Relaxed structures from a DFT study of C on O's site next to La on Zr's site in ZrO2 (P21/c); at a 4-fold site of O

They can include metastable forms, forms that only their symmetry keeps from distorting, and reference structures, such as a clean host or a free molecule. Many lattices were held, and may come from another functional. Learned potentials proposed many of the starting structures, and made any amorphous part.

A supercell with the defect (1 C, 1 La, 47 O and 23 Zr atoms, charge -1), relaxed in r2SCAN:
72
Lattice="-6.0151 5.2249 5.2704 -6.0151 -5.2249 5.2704 3.43 0 10.5114" pbc="T T T"
O -3.57 0.827 3.521
Zr -1.79 -0.191 3.738
Zr -4.636 -2.77 4.146
O -2.891 -1.754 4.415
O -1.121 1.266 5.164
O -5.738 -1.269 5.379
O -0.615 -1.259 5.394
O -3.927 -3.311 6.068
O -4.049 1.88 6.163
Zr -2.194 -2.393 6.364
Zr -2.194 2.804 6.362
Zr -7.457 2.703 6.572
Zr -5.101 0.2 6.801
Zr -0.002 0.221 6.761
O -3.3 -0.774 7.034
O -6.797 -3.846 7.833
O -1.576 1.354 7.789
O -6.676 1.239 7.864
O -6.176 -1.368 8.002
O -1.006 -1.336 8.027
O -6.326 3.748 8.108
O 0.694 0.82 8.732
O -9.515 0.861 8.72
O -4.358 -4.399 8.835
Zr 2.536 -0.015 8.805
O -4.363 0.824 8.761
Zr -7.794 -0.263 9.019
Zr -2.605 -0.204 8.999
Zr -5.532 -2.87 9.403
Zr -5.549 2.347 9.47
O -3.781 -1.769 9.656
O -9.086 -1.71 9.742
O -3.793 3.424 9.657
O -7.138 1.234 10.447
O -1.984 1.278 10.429
O -6.656 -1.296 10.611
O -1.451 -1.248 10.621
O -4.821 -3.432 11.39
O -4.825 1.764 11.394
O 0.35 1.766 11.366
Zr -3.059 -2.361 11.577
Zr -3.078 2.835 11.61
La -11.164 0.019 11.89
Zr -6 0.182 12.067
Zr -0.827 0.239 12.078
O -4.261 4.401 12.236
O -9.105 -0.799 12.345
O -4.223 -0.833 12.287
O 0.828 -0.894 12.357
O -2.339 -3.839 12.937
O -7.519 1.372 13.073
O -2.442 1.365 13.054
O -1.894 3.897 13.161
O -6.939 -1.369 13.29
O -1.939 -1.326 13.252
O -5.231 0.849 13.989
Zr -8.634 -0.21 14.271
Zr -3.489 -0.234 14.271
Zr -6.416 -2.82 14.703
Zr -6.376 2.38 14.672
Zr -1.384 2.415 14.673
O -4.318 3.342 14.92
O -4.68 -1.738 14.966
O -2.87 -3.79 15.495
O -7.961 1.291 15.626
C -3.029 3.808 15.61
O -2.869 1.152 15.725
O -7.506 -1.262 15.871
O -5.741 1.749 16.575
Zr -3.885 -2.408 16.878
Zr -6.828 0.177 17.286
O -5.073 -0.86 17.586

A supercell with the defect (1 C, 1 La, 47 O and 23 Zr atoms, charge -1), relaxed in HSE06:
72
Lattice="-6.0151 5.2249 5.2704 -6.0151 -5.2249 5.2704 3.43 0 10.5114" pbc="T T T"
O -3.534 0.884 3.459
Zr -1.793 -0.185 3.735
Zr -4.629 -2.77 4.149
O -2.934 -1.676 4.465
O -1.1 1.263 5.153
O -5.754 -1.277 5.397
O -0.627 -1.263 5.41
O -3.878 -3.372 6.007
O -3.994 1.789 6.091
Zr -2.194 -2.386 6.361
Zr -2.196 2.8 6.356
Zr -7.464 2.71 6.576
Zr -5.1 0.199 6.8
Zr 0.008 0.221 6.766
O -3.335 -0.837 7.09
O -6.785 -3.842 7.827
O -6.663 1.239 7.845
O -1.56 1.346 7.775
O -6.194 -1.362 8.018
O -1.017 -1.337 8.042
O -6.342 3.749 8.122
O -9.475 0.921 8.665
O -4.337 0.873 8.721
O 0.719 0.858 8.702
O -4.325 -4.343 8.799
Zr 2.544 -0.019 8.812
Zr -7.798 -0.259 9.014
Zr -2.611 -0.207 9.001
Zr -5.527 -2.869 9.407
Zr -5.543 2.347 9.472
O -3.808 -1.723 9.704
O -3.824 3.469 9.718
O -9.118 -1.649 9.786
O -7.119 1.241 10.433
O -1.971 1.285 10.417
O -6.679 -1.293 10.625
O -1.462 -1.253 10.631
O 0.37 1.735 11.325
O -4.802 -3.46 11.365
O -4.802 1.729 11.367
Zr -3.061 -2.355 11.583
Zr -3.081 2.843 11.615
La -11.173 0.033 11.898
Zr -5.992 0.185 12.069
Zr -0.822 0.247 12.075
O -4.24 -0.865 12.324
O -4.28 4.369 12.282
O -9.196 -0.921 12.433
O 0.806 -0.924 12.383
O -2.332 -3.845 12.933
O -2.427 1.365 13.046
O -7.517 1.357 13.057
O -1.9 3.907 13.167
O -6.956 -1.356 13.295
O -1.948 -1.317 13.264
O -5.216 0.878 13.958
Zr -8.641 -0.22 14.277
Zr -3.493 -0.235 14.271
Zr -6.413 -2.819 14.698
Zr -6.381 2.368 14.671
Zr -1.378 2.409 14.675
O -4.699 -1.705 14.995
O -4.315 3.36 14.954
O -2.855 -3.782 15.485
O -7.95 1.294 15.621
C -3.029 3.81 15.623
O -2.845 1.15 15.706
O -7.517 -1.263 15.878
O -5.711 1.711 16.536
Zr -3.895 -2.404 16.878
Zr -6.825 0.184 17.288
O -5.097 -0.896 17.619

A supercell with the defect (1 C, 1 La, 47 O and 23 Zr atoms, charge -1), relaxed in PBEsol:
72
Lattice="-6.0151 5.2249 5.2704 -6.0151 -5.2249 5.2704 3.43 0 10.5114" pbc="T T T"
O -3.552 0.855 3.495
Zr -1.787 -0.195 3.736
Zr -4.634 -2.778 4.144
O -2.913 -1.72 4.439
O -1.113 1.265 5.16
O -5.741 -1.268 5.386
O -0.62 -1.26 5.398
O -3.908 -3.342 6.04
O -4.019 1.837 6.129
Zr -2.193 -2.386 6.364
Zr -2.19 2.809 6.361
Zr -7.457 2.707 6.574
Zr -5.1 0.206 6.804
Zr -0.003 0.227 6.762
O -3.319 -0.805 7.063
O -6.793 -3.845 7.83
O -1.571 1.352 7.785
O -6.669 1.239 7.861
O -6.182 -1.366 8.008
O -1.009 -1.336 8.031
O -6.329 3.75 8.111
O -4.346 0.847 8.744
O 0.708 0.838 8.716
O -9.495 0.884 8.693
O -4.341 -4.375 8.813
Zr 2.546 -0.013 8.799
Zr -7.793 -0.269 9.016
Zr -2.601 -0.213 9.003
Zr -5.534 -2.877 9.405
Zr -5.55 2.341 9.472
O -3.796 -1.748 9.679
O -3.809 3.444 9.685
O -9.098 -1.688 9.758
O -7.134 1.235 10.443
O -1.98 1.279 10.428
O -6.663 -1.294 10.617
O -1.453 -1.25 10.625
O 0.362 1.753 11.349
O -4.809 -3.448 11.376
O -4.813 1.747 11.383
Zr -3.057 -2.35 11.579
Zr -3.077 2.841 11.614
La -11.177 0.031 11.896
Zr -6.002 0.19 12.069
Zr -0.827 0.249 12.08
O -4.235 -0.849 12.308
O -4.275 4.384 12.256
O 0.817 -0.908 12.37
O -9.151 -0.846 12.379
O -2.333 -3.838 12.934
O -7.52 1.366 13.068
O -2.438 1.365 13.055
O -1.897 3.9 13.165
O -6.948 -1.364 13.292
O -1.942 -1.323 13.256
O -5.221 0.861 13.976
Zr -8.634 -0.222 14.273
Zr -3.486 -0.24 14.273
Zr -6.418 -2.825 14.704
Zr -6.38 2.371 14.672
Zr -1.384 2.409 14.678
O -4.306 3.347 14.936
O -4.69 -1.724 14.979
O -2.866 -3.785 15.49
O -7.958 1.29 15.623
C -3.036 3.818 15.616
O -2.862 1.159 15.722
O -7.509 -1.264 15.874
O -5.73 1.736 16.559
Zr -3.883 -2.399 16.879
Zr -6.83 0.184 17.282
O -5.085 -0.875 17.597

A supercell with the defect (1 C, 1 La, 47 O and 23 Zr atoms, charge -1), relaxed in RPBE:
72
Lattice="-6.0151 5.2249 5.2704 -6.0151 -5.2249 5.2704 3.43 0 10.5114" pbc="T T T"
O -3.596 0.786 3.567
Zr -1.791 -0.194 3.74
Zr -4.639 -2.775 4.148
O -2.86 -1.813 4.373
O -1.133 1.267 5.168
O -5.726 -1.264 5.37
O -0.607 -1.255 5.385
O -3.958 -3.278 6.109
O -4.084 1.938 6.208
Zr -2.198 -2.396 6.364
Zr -2.195 2.809 6.365
Zr -7.449 2.705 6.57
Zr -5.099 0.207 6.8
Zr -0.006 0.222 6.758
O -3.277 -0.731 6.991
O -6.804 -3.85 7.834
O -1.585 1.36 7.795
O -6.688 1.243 7.875
O -6.163 -1.372 7.992
O -0.997 -1.341 8.02
O -6.308 3.752 8.097
Zr 2.534 -0.012 8.803
O -9.549 0.811 8.767
O -4.38 0.79 8.788
O 0.677 0.79 8.759
O -4.38 -4.438 8.855
Zr -7.793 -0.269 9.023
Zr -2.601 -0.205 8.997
Zr -5.533 -2.876 9.398
Zr -5.551 2.346 9.468
O -3.76 -1.801 9.62
O -3.773 3.394 9.618
O -9.056 -1.762 9.705
O -1.994 1.273 10.435
O -7.151 1.229 10.456
O -6.637 -1.296 10.604
O -1.441 -1.243 10.617
O -4.832 -3.412 11.409
O -4.841 1.79 11.417
O 0.332 1.796 11.398
Zr -3.059 -2.357 11.573
Zr -3.076 2.836 11.607
La -11.165 0.01 11.882
Zr -6.007 0.185 12.066
Zr -0.827 0.24 12.082
O -4.245 4.427 12.203
O 0.85 -0.861 12.332
O -4.211 -0.806 12.26
O -9.068 -0.737 12.29
O -2.346 -3.832 12.942
O -7.527 1.381 13.082
O -2.452 1.369 13.059
O -1.931 -1.332 13.245
O -1.885 3.891 13.159
O -6.933 -1.377 13.284
O -5.244 0.83 14.017
Zr -8.634 -0.209 14.263
Zr -3.486 -0.237 14.271
Zr -6.419 -2.824 14.706
Zr -6.379 2.382 14.678
Zr -1.388 2.42 14.674
O -4.665 -1.764 14.938
O -4.309 3.334 14.9
O -2.882 -3.802 15.507
O -7.971 1.285 15.629
C -3.023 3.804 15.6
O -2.886 1.151 15.738
O -7.497 -1.258 15.865
O -5.765 1.786 16.612
Zr -3.88 -2.408 16.879
Zr -6.83 0.176 17.287
O -5.055 -0.83 17.558
